DFT results

Al4Li9 (C2/m, No. 12), relaxed using the r2SCAN functional, b the shortest axis and a the longest by LAK -> resistivity × mean free path (constant MFP, based on direction-averaged conductivity) 21.6 ×10⁻¹⁶ Ω m²
AlB2-type vanadium diboride (P6/mmm, No. 191) by TASK (remark: not checked against measurements) -> a-axis ρ₀λ figure of merit in the constant-mean-free-path approximation 8.17 ×10⁻¹⁶ Ω m², (ρ₀λ)_c, constant mean free path 6.18 ×10⁻¹⁶ Ω m², ρλ averaged over directions at constant λ 7.38 ×10⁻¹⁶ Ω m²
RhZn13 (C2/m), r2SCAN structure, axes c < b < a by r²SCAN + SOC -> resistivity × mean free path (constant MFP, based on direction-averaged conductivity) 15.6 ×10⁻¹⁶ Ω m²
AgPd5P (P4/mmm, No. 123) by LAK (remark: not checked against measurements) -> a-axis ρ₀λ figure of merit in the constant-mean-free-path approximation 14.1 ×10⁻¹⁶ Ω m², (ρ₀λ)_c, constant mean free path 12.6 ×10⁻¹⁶ Ω m², ρλ averaged over directions at constant λ 13.6 ×10⁻¹⁶ Ω m²
YPd (Cmcm), r2SCAN structure, axes a < c < b by DFT (r2SCAN) -> a-axis ρ₀λ figure of merit in the constant-mean-free-path approximation 12.2 ×10⁻¹⁶ Ω m², ρλ along the b axis at constant λ 22.7 ×10⁻¹⁶ Ω m², (ρ₀λ)_c, constant mean free path 8.70 ×10⁻¹⁶ Ω m², resistivity × mean free path (constant MFP, based on direction-averaged conductivity) 12.5 ×10⁻¹⁶ Ω m²
Os3ScB4 (Cmcm, No. 63), geometry optimized at the r²SCAN level, axis convention a < c < b by hybrid DFT (HSE06) -> a-axis ρ₀λ figure of merit in the constant-mean-free-path approximation 23.3 ×10⁻¹⁶ Ω m², ρλ along the b axis at constant λ 599 ×10⁻¹⁶ Ω m², (ρ₀λ)_c, constant mean free path 20.1 ×10⁻¹⁶ Ω m², resistivity × mean free path (constant MFP, based on direction-averaged conductivity) 31.8 ×10⁻¹⁶ Ω m²
Ni2BaGe2 (I4/mmm, No. 139), after r2SCAN structural relaxation by DFT (r2SCAN) -> a-axis ρ₀λ figure of merit in the constant-mean-free-path approximation 10.7 ×10⁻¹⁶ Ω m², (ρ₀λ)_c, constant mean free path 30.4 ×10⁻¹⁶ Ω m², resistivity × mean free path (constant MFP, based on direction-averaged conductivity) 13.6 ×10⁻¹⁶ Ω m²
Nb2Se3 (P21/m), r2SCAN structure, axes b < a < c by hybrid DFT (HSE06) -> resistivity × mean free path (constant MFP, based on direction-averaged conductivity) 53.2 ×10⁻¹⁶ Ω m²
Sc4NCl6 (Pbam), r2SCAN structure, axes c < a < b by hybrid DFT (HSE06) -> a-axis ρ₀λ figure of merit in the constant-mean-free-path approximation 843 ×10⁻¹⁶ Ω m², ρλ along the b axis at constant λ 843 ×10⁻¹⁶ Ω m², (ρ₀λ)_c, constant mean free path 16.1 ×10⁻¹⁶ Ω m², resistivity × mean free path (constant MFP, based on direction-averaged conductivity) 46.5 ×10⁻¹⁶ Ω m²
IrLaSi (P213, No. 198), after r2SCAN structural relaxation by DFT (r2SCAN) -> ρ₀λ product (constant mean free path approximation) 33.7 ×10⁻¹⁶ Ω m²
YNi2P2 (I4/mmm), r2SCAN structure by hybrid DFT (HSE06) -> a-axis ρ₀λ figure of merit in the constant-mean-free-path approximation 17.8 ×10⁻¹⁶ Ω m², (ρ₀λ)_c, constant mean free path 13.4 ×10⁻¹⁶ Ω m², resistivity × mean free path (constant MFP, based on direction-averaged conductivity) 16.0 ×10⁻¹⁶ Ω m²
Cu4La5P4O4Cl2 (I4/mmm, No. 139), after r2SCAN structural relaxation by hybrid DFT (HSE06) -> a-axis ρ₀λ figure of merit in the constant-mean-free-path approximation 37.9 ×10⁻¹⁶ Ω m², (ρ₀λ)_c, constant mean free path 31900 ×10⁻¹⁶ Ω m², resistivity × mean free path (constant MFP, based on direction-averaged conductivity) 56.9 ×10⁻¹⁶ Ω m²
ZnNiLa (P-62m, No. 189), after r2SCAN structural relaxation by DFT (r2SCAN) -> a-axis ρ₀λ figure of merit in the constant-mean-free-path approximation 19.5 ×10⁻¹⁶ Ω m², (ρ₀λ)_c, constant mean free path 10.2 ×10⁻¹⁶ Ω m², resistivity × mean free path (constant MFP, based on direction-averaged conductivity) 15.0 ×10⁻¹⁶ Ω m²
TiIr (P4/mmm), r2SCAN structure by LAK (remark: the lattice has imaginary phonons at 295 K in one or more functionals) -> a-axis ρ₀λ figure of merit in the constant-mean-free-path approximation 9.02 ×10⁻¹⁶ Ω m², (ρ₀λ)_c, constant mean free path 5.42 ×10⁻¹⁶ Ω m², resistivity × mean free path (constant MFP, based on direction-averaged conductivity) 7.39 ×10⁻¹⁶ Ω m²
half-Heusler SnCuMg, after r2SCAN structural relaxation by LAK -> ρ₀λ product (constant mean free path approximation) 10.7 ×10⁻¹⁶ Ω m²
IrTiGe (Pnma, No. 62), r²SCAN meta-GGA geometry, axes labelled c, a, b from longest to shortest by DFT (r2SCAN) -> a-axis ρ₀λ figure of merit in the constant-mean-free-path approximation 22.6 ×10⁻¹⁶ Ω m², ρλ along the b axis at constant λ 18.8 ×10⁻¹⁶ Ω m², (ρ₀λ)_c, constant mean free path 12.6 ×10⁻¹⁶ Ω m², resistivity × mean free path (constant MFP, based on direction-averaged conductivity) 17.0 ×10⁻¹⁶ Ω m²
V2Nb4Si5 (Ibam, No. 72), at the r2SCAN equilibrium geometry, lattice constants ordered c < a < b by DFT (r2SCAN) -> a-axis ρ₀λ figure of merit in the constant-mean-free-path approximation 18.7 ×10⁻¹⁶ Ω m², ρλ along the b axis at constant λ 29.4 ×10⁻¹⁶ Ω m², (ρ₀λ)_c, constant mean free path 15.7 ×10⁻¹⁶ Ω m², resistivity × mean free path (constant MFP, based on direction-averaged conductivity) 19.8 ×10⁻¹⁶ Ω m²
PdBa2P3 (P21/c, No. 14), r2SCAN-optimized geometry with lattice parameters a < b < c by LAK (remark: without dispersion, so weakly bound layers or chains may lie too far apart) -> resistivity × mean free path (constant MFP, based on direction-averaged conductivity) 46.9 ×10⁻¹⁶ Ω m²
Al12W (Im-3, No. 204), after r2SCAN structural relaxation by r²SCAN + SOC -> ρ₀λ product (constant mean free path approximation) 23.2 ×10⁻¹⁶ Ω m²
AlTa2C MAX phase (P63/mmc, No. 194) by TASK (remark: not checked against measurements) -> a-axis ρ₀λ figure of merit in the constant-mean-free-path approximation 10.4 ×10⁻¹⁶ Ω m², (ρ₀λ)_c, constant mean free path 48.4 ×10⁻¹⁶ Ω m², ρλ averaged over directions at constant λ 14.0 ×10⁻¹⁶ Ω m²
TiPdGe (P-62m), r2SCAN structure by DFT (r2SCAN) -> a-axis ρ₀λ figure of merit in the constant-mean-free-path approximation 65.1 ×10⁻¹⁶ Ω m², (ρ₀λ)_c, constant mean free path 41.3 ×10⁻¹⁶ Ω m², resistivity × mean free path (constant MFP, based on direction-averaged conductivity) 54.6 ×10⁻¹⁶ Ω m²
Li7Pb2 (P-3m1), r2SCAN structure by DFT (r2SCAN) -> a-axis ρ₀λ figure of merit in the constant-mean-free-path approximation 20.2 ×10⁻¹⁶ Ω m², (ρ₀λ)_c, constant mean free path 41.0 ×10⁻¹⁶ Ω m², resistivity × mean free path (constant MFP, based on direction-averaged conductivity) 24.3 ×10⁻¹⁶ Ω m²
Ru4LaSb12 (Im-3, No. 204), after r2SCAN structural relaxation by hybrid DFT (HSE06) -> ρ₀λ product (constant mean free path approximation) 40.6 ×10⁻¹⁶ Ω m²
ScCd3 (P63/mmc), r2SCAN structure by hybrid DFT (HSE06) -> a-axis ρ₀λ figure of merit in the constant-mean-free-path approximation 15.7 ×10⁻¹⁶ Ω m², (ρ₀λ)_c, constant mean free path 13.0 ×10⁻¹⁶ Ω m², resistivity × mean free path (constant MFP, based on direction-averaged conductivity) 14.7 ×10⁻¹⁶ Ω m²
NiSi2 (Fm-3m) by RPBE (remark: not checked against measurements) -> ρ₀λ product (constant mean free path approximation) 12.6 ×10⁻¹⁶ Ω m²
Sn2Rh (Cmce, No. 64), relaxed using the r2SCAN functional, b the shortest axis and a the longest by hybrid DFT (HSE06) -> a-axis ρ₀λ figure of merit in the constant-mean-free-path approximation 71.1 ×10⁻¹⁶ Ω m², ρλ along the b axis at constant λ 16.2 ×10⁻¹⁶ Ω m², (ρ₀λ)_c, constant mean free path 16.1 ×10⁻¹⁶ Ω m², resistivity × mean free path (constant MFP, based on direction-averaged conductivity) 21.8 ×10⁻¹⁶ Ω m²
lacunar spinel Nb4GaS8, after r2SCAN structural relaxation by DFT (r2SCAN) -> ρ₀λ product (constant mean free path approximation) 43.8 ×10⁻¹⁶ Ω m²
HfSb (Cmcm, No. 63), r2SCAN-optimized geometry with lattice parameters a < b < c by DFT (r2SCAN) -> a-axis ρ₀λ figure of merit in the constant-mean-free-path approximation 26.9 ×10⁻¹⁶ Ω m², ρλ along the b axis at constant λ 30.8 ×10⁻¹⁶ Ω m², (ρ₀λ)_c, constant mean free path 26.8 ×10⁻¹⁶ Ω m², resistivity × mean free path (constant MFP, based on direction-averaged conductivity) 28.1 ×10⁻¹⁶ Ω m²
C15 ZrMo2 (Fd-3m), r2SCAN structure by r²SCAN + SOC -> ρ₀λ product (constant mean free path approximation) 12.0 ×10⁻¹⁶ Ω m²
IrCuAl2 (Cmme), r2SCAN structure, axes a < c < b by hybrid DFT (HSE06) -> a-axis ρ₀λ figure of merit in the constant-mean-free-path approximation 67.4 ×10⁻¹⁶ Ω m², ρλ along the b axis at constant λ 95.8 ×10⁻¹⁶ Ω m², (ρ₀λ)_c, constant mean free path 166 ×10⁻¹⁶ Ω m², resistivity × mean free path (constant MFP, based on direction-averaged conductivity) 95.8 ×10⁻¹⁶ Ω m²
InMgY (P-62m, No. 189), after r2SCAN structural relaxation by hybrid DFT (HSE06) -> a-axis ρ₀λ figure of merit in the constant-mean-free-path approximation 136 ×10⁻¹⁶ Ω m², (ρ₀λ)_c, constant mean free path 49.9 ×10⁻¹⁶ Ω m², resistivity × mean free path (constant MFP, based on direction-averaged conductivity) 86.3 ×10⁻¹⁶ Ω m²
Pt2YSi (Pnma, No. 62), r2SCAN-relaxed structure, c < b < a by hybrid DFT (HSE06) -> a-axis ρ₀λ figure of merit in the constant-mean-free-path approximation 38.0 ×10⁻¹⁶ Ω m², ρλ along the b axis at constant λ 19.6 ×10⁻¹⁶ Ω m², (ρ₀λ)_c, constant mean free path 25.4 ×10⁻¹⁶ Ω m², resistivity × mean free path (constant MFP, based on direction-averaged conductivity) 25.7 ×10⁻¹⁶ Ω m²